DFT results

## Ce3Co2Zn2 (space group C2/m), pressure: 3 GPa
r²SCAN results
average volume per atom: 19.3 Å3/atom

## Ca2IrInO6 (space group C2/m)
OFR2 results
average volume per atom: 12.4 Å3/atom